the cubic copper(I) chloride (110)/cubic indium phosphide (110) interface was studied in r²SCAN+rVV10, where its interfacial work of separation equals 0.686 J/m², its d$_{min}$ (film–substrate) equals 2.22 Å and its interface dipole equals 0.449 eV.